With HSE06, we obtain for the vacancy–titanium complex (VSi–TiHf) in hafnon (HfSiO4) (charge -1, spin 1/2, about C2v symmetry, nucleus: Ti with 6 O at 1.75 to 2.37 Å, part of the defect, 3.43 Å from the atom with the most spin) (remark: not checked against measurements) a ⁴⁷Ti quadrupolar coupling constant of -21.8 MHz and a η of 0.41.

Calculations on the titanium–aluminum complex (TiHf–AlHf) in ferroelectric orthorhombic HfO2 (charge 0, spin 1/2, about C1 symmetry, nucleus: Ti with 7 O at 1.84 to 2.70 Å, part of the defect, 2.7 Å from the atom with the most spin) with PBEsol on HSE06 geometries (remark: not checked against measurements; a lower, rearranged state exists; the electron may be partly the host's own) yield a ⁴⁷Ti quadrupolar coupling constant of 43.4 MHz.

With PBEsol on HSE06 geometries, we obtain for a chromium-on-titanium substitution (CrTi) in rutile TiO2 (space group #136) (charge -1, spin 3/2, about D2h symmetry, nucleus: Ti with 6 O at 1.89 to 2.00 Å, 2.91 Å from the atom with the most spin, mean of 2 alike) (remark: not checked against measurements) a ⁴⁷Ti quadrupolar coupling constant of -15.3 MHz.

With PBEsol on HSE06 geometries, we obtain for the titanium–silicon complex (TiSi–SiC) in 4H-SiC (4H polytype, charge -1, spin 1/2, on the quasi-cubic site of C and the quasi-cubic site of Si, about Cs symmetry, nucleus: Ti with 4 C at 1.98 to 2.36 Å and 3 Si at 2.35 to 2.64 Å, part of the defect and with the most spin) (remark: not checked against measurements) a ⁴⁷Ti quadrupolar coupling constant of -7.90 MHz.